Calculated properties

Crystal; Space group; Case; Method; Remark; Result
ZnO; -; carbon substitutional on oxygen (CO), charge 0, spin 1, about C1 symmetry, nucleus: Zn with 3 O at 1.96 to 2.00 Å and 1 C at 2.01 Å, 2.01 Å from the atom with the most spin; DD-PBE0 on HSE06 geometries; -; "quadrupole coupling constant of ⁶⁷Zn 5.96 MHz; Voronoi spin population of the atom 0.084 electrons"
InGaZnO4; P2/m; gallium interstitial (Ga_{i}), Ga and Zn ordered in rows, charge +2, spin 1/2, about Cs symmetry, nucleus: Zn with 5 O at 1.93 to 2.14 Å, 4.81 Å from the atom with the most spin, mean of 2 alike; HSE06; "this charge is never the stable one; the sign means little, as η is near 1"; "quadrupole coupling constant of ⁶⁷Zn 17.7 MHz; quadrupolar asymmetry parameter ηQ 0.98"